reduced-density amorphous InGaZnO4 (ρ = 5.24 g cm⁻³), Zn atom (bonded to 4 O; 3.39 Å from the defect) at an O vacancy holding one H (charge +1; as H on metal; the missing O was bonded to 1 Ga and 2 Zn; nearest metals Ga at 1.6 Å, Zn at 2.0 Å, Zn at 2.1 Å, Zn at 3.4 Å and Ga at 3.6 Å) by HSE06 on r2SCAN geometries (remark: such values missed their lab check; a learned potential made the glass) -> electric quadrupole interaction constant C_Q(⁶⁷Zn) -18.4 MHz
amorphous indium zinc oxide with an atomic In:Zn ratio of 1:5, O atom (bonded to 1 In and 3 Zn; 3.41 Å from the defect) at interstitial H (charge +1; as a hydroxyl; nearest metals Zn at 2.5 Å, Zn at 2.5 Å, Zn at 2.5 Å, Zn at 2.6 Å and Zn at 2.7 Å) by DFT (r2SCAN) (remark: such values missed their lab check; a learned potential made the glass) -> ¹⁷O C_Q -2.48 MHz, asymmetry parameter η of the electric field gradient tensor 0.24
amorphous Si3N4 with surface densities of 4.3 NH2 and 4.3 NH per nm², reaction [C2H3O2]* + Mo(PhEt)2 → [C2H3O2]Mo(PhEt)* + PhEt (Mo(PhEt)2 = bis(ethylbenzene)molybdenum) at a full inhibitor layer of acetic acid (bound by AcOH + NH2* → C2H3O2* + NH3; 4.3 per nm²), 1.16 nm² supercell by optB88-vdW//r2SCAN+rVV10 (remark: not checked against measurements; from a constrained structure, not a true saddle; its edge-sharing tetrahedra may be unusually reactive; one patch of a glass that a learned potential made; the slab has a lower form; the top may be a constrained point on the way into the layer) -> ΔETS (vs. separated reactants) 1.11 eV
gas-phase reaction InMe2(OiPr) + NH3 → InMe(NH2)(OiPr) + CH4 by CCSD(T)//PBE0-D3(BJ) (remark: not checked against measurements) -> ΔH_298K for the reaction -31.7 kJ/mol
an isolated pair of neutral Sc and Rh atoms, lowest electronic state found, relative to the separate atoms by scalar-relativistic CCSD(T) (remark: not checked against measurements) -> V(r = 1.3 Å) 19.04 eV, V(r = 1.4 Å) 8.804 eV, V(r = 1.5 Å) 2.574 eV, V(r = 1.6 Å) -1.100 eV, V(r = 1.8 Å) -4.231 eV
cubic Cu (Fm-3m), close-packed B-type step (triangular microfacet) on the (111) surface, vicinal (221), 7.3 Å terraces, step height 1 ML, no reconstruction, Cu site with CN = 7 for r_cut = 3.03 Å by DFT-PBEsol -> outward relaxation perpendicular to the vicinal surface relative to the bulk-terminated position -0.13 Å, average bond length change relative to bulk -1.8 %, mean energy of the filled d states (EF set to zero) -2.44 eV
orthorhombic Al2Ti (Cmmm), 0.2 at.% Al excess, a < b by RPBE + dilute-defect thermodynamics (remark: the same calculation in r2SCAN missed its lab check on diffusion in compounds; a lower path may exist; may not be converged with the cell's size) -> c-axis effective activation energy for diffusion mediated by Ti interstitials at 300 °C, E_f + Em 5.89 eV
Si, substitutional indium next to substitutional gold (In_Si–Au_Si), spin magnetic moments of 1 and 0 μB in charge states -1 and -2, respectively by hybrid DFT (HSE06) (remark: such barriers missed their lab check, and real ones can be far lower) -> Eb,n (classical, CC diagram, q = -1 before capture) 0.01 eV, activation barrier for capture of an electron at charge -1, Marcus model 0.01 eV, Marcus-theory energy barrier to hole capture, initial charge -2 1.77 eV
free-standing ZrO2 slab (parent phase: monoclinic P21/c, orientation: (010), cation layers: 6), each surface carrying 2 added HF per 27 Å² by r2SCAN+rVV10 (remark: not checked against measurements) -> mean cation–anion bond length in cation layer 1 (numbered from the surface, average of the two faces) 2.119 Å, mean cation–anion bond length in cation layer 2 (numbered from the surface, average of the two faces) 2.145 Å, mean cation–anion bond length in cation layer 3 (numbered from the surface, average of the two faces) 2.142 Å
HfO2(001) (monoclinic, clean surface), surface Hf atom (bonded to 6 O; 1.1 Å below the surface's top heavy atom; one of 4 alike) by r2SCAN ΔSCF on r2SCAN+rVV10 geometries (remark: its lab check passed, but had no case like this; the surface is metastable, as it has a lower form; its calibration, in a metal, may not carry over; less sure for a transition metal in a compound) -> Hf 4f7/2 photoelectron peak position on a vacuum-referenced binding-energy scale calibrated with one experimental line 21.97 eV
gaseous Si2, name: disilicon by r2SCAN-D4//ωB97X-D3(BJ) (remark: this method's mean absolute error is over its lab check's limit) -> adiabatic electron affinity (AEA) 2.09 eV
amorphous In-Ga-Zn oxide (In:Ga:Zn = 1:1:2), In atom (neighbours O at 2.09, 2.14, 2.14, 2.14, 2.27 and 2.59 Å; nearest metal In at 3.03 Å; 3.8 Å from the defect) at an O vacancy (charge +1; the missing O was bonded to 1 In, 1 Ga and 2 Zn; nearest metals Zn at 1.8 Å, Zn at 2.1 Å, In at 2.1 Å, Ga at 2.4 Å and Zn at 3.5 Å) by DFT (r2SCAN) (remark: a learned potential made the glass; it may ionize in a larger cell; this form is never the stable one in HSE06) -> s-orbital spin population in the atom's PAW sphere 0.003 electrons, spin-up minus spin-down p occupancy of the atom's PAW sphere 0.000 electrons, d-projected spin population within the atomic PAW sphere 0.000 electrons
electron-induced heterolysis CoF(OH) → CoF⁺ + OH⁻ in the gas phase by ωB97M-V//ωB97X-D3(BJ) (remark: not checked against measurements) -> Eth (thermochemical, 0 K) 11.22 eV
(In, Cl) co-doped anatase TiO2 (2 In_Ti + 2 Cl_O in 8 f.u.), most stable of the configurations tested, unstressed, monoclinic Cm by r2SCAN+rVV10 (remark: not checked against measurements; the anatase cell is probably only metastable) -> mean distance between titanium and its coordinating neighbours 1.892 Å, d_min of Ti bonds 1.774 Å, effective number of nearest neighbors around Ti 4.7, maximum titanium offset with respect to its site in the ideal structure 0.58 Å, mean distance between indium and its coordinating neighbours 2.147 Å, d_min of In bonds 2.090 Å
bare Cu(111) versus methylated amorphous SiO2 (a model of SiOCH), with 2.8 Si-CH3 and 1.4 OH per nm², initial uptake of bis(ethylcyclopentadienyl)ruthenium after the inhibitor benzenethiol (100 Pa; a layer with a one-molecule gap in each cell wherever it stays), precursor at 10 Pa by transition-state theory on r2SCAN+rVV10 (no better than guessing on published processes) (remark: this method missed its lab check on sticking probabilities; first steps on ideal surfaces, not a film's selectivity; one patch of a glass that a learned potential made; the slab may have a lower form; this approach missed its lab check on selectivity; uptake on Cu(111) may be too high; uptake on SiOCH may be too high) -> orders of magnitude by which uptake on Cu(111) is faster than on SiOCH at 250 °C -5.1, orders of magnitude by which uptake on Cu(111) is faster than on SiOCH at 350 °C -5.0
(101) surface of α-cristobalite SiO2 with a single-silanol density of 4.9 nm⁻², etch step (*O)2Si(OH)2 + H2O(g) → (*O)Si(OH)3 + *OH (H2O breaking the Si-O back bond; once the site has reacted with 1 H2O), 1.63 nm² surface cell by transition-state theory on HSE06-D3(BJ)//r2SCAN+rVV10 (remark: r2SCAN+rVV10 missed its lab check on barriers; a higher saddle may lie on the way) -> log10 of the elementary-step rate per free surface site in s⁻¹ from the gas at p = 1 Torr and T = 250 °C -6.1, log10 of the elementary-step rate per free surface site in s⁻¹ from the gas at p = 1 Torr and T = 600 °C -3.1, log10 of the rate constant in s⁻¹ for passage from the adsorbed state through the TS at 25 °C -11.8, log10 of the rate constant in s⁻¹ for passage from the adsorbed state through the TS at 250 °C -1.6, log10 of the rate constant in s⁻¹ for passage from the adsorbed state through the TS at 600 °C 3.7